Computed values

crystal, space group, case, theory, remark, result
ZnInGaO4, R3m, "Ca on Ga's site, ordered model, charge -1", DFT-PBEsol, its small supercell probably lowers the symmetry, distance from Ca to O (the 3 nearest O) 2.14 Å; stretching force constant between Ca and O (the 3 nearest O) 7.6 eV/Å²; distance from Ca to O (the 4th nearest O) 2.19 Å; stretching force constant between Ca and O (the 4th nearest O) 5.4 eV/Å²; distance from Ca to O (the 5th nearest O) 2.24 Å; stretching force constant between Ca and O (the 5th nearest O) 4.3 eV/Å²
"SiH3(NEt2) adsorbed on Si(100)-(2×1), with one H on each dimer atom", -, "undissociated, 0.85 molecules/nm²", rev-vdW-DF2//r2SCAN+rVV10, not checked against measurements, adsorption energy (negative if bound) -0.43 eV
tungsten, Im-3m, "(3 3 -2) face, miscut from (110), without reconstruction", RPBE on rescaled PBEsol geometries, not checked against measurements, surface energy 3.4 J/m2
gas-phase dissociative electron attachment e⁻ + Ti(iPr)(OMe)3 → Ti(OMe)3⁻ + iPr, -, -, ωB97M-V//ωB97X-D3(BJ), not checked against measurements, thermochemical threshold energy at 0 K 1.95 eV